SiSnSr (space group #12); r2SCAN meta-GGA; R(450 nm): 50 %; R(550 nm): 50 %; R(633 nm): 49 %; R(650 nm): 49 %
At2BrZr (space group #63); r²SCAN+rVV10; interband contribution to ε2 at 0.5 eV: 1.8; interband contribution to ε2 at 0.75 eV: 1.2; interband contribution to ε2 at 1 eV: 0.52; interband contribution to ε2 at 1.25 eV: 0.31; interband contribution to ε2 at 1.5 eV: 0.21; interband contribution to ε2 at 2 eV: 0.41
Cl6CuZn2 (space group #15); r²SCAN+U+rVV10; per-atom electron population of the occupied Cu(3d) states: 9.3; copper 3d band centre (filled states only, valence band top at zero): -3.36 eV; per-atom electron population of the occupied Zn(3d) states: 10; zinc 3d band centre (filled states only, valence band top at zero): -5.16 eV; per-atom electron population of the occupied Cl(3p) states: 5.6; chlorine 3p band centre (filled states only, valence band top at zero): -1.79 eV
Sr3ErRhO6 (space group R-3c); r2SCAN meta-GGA; bulk modulus B: 120 GPa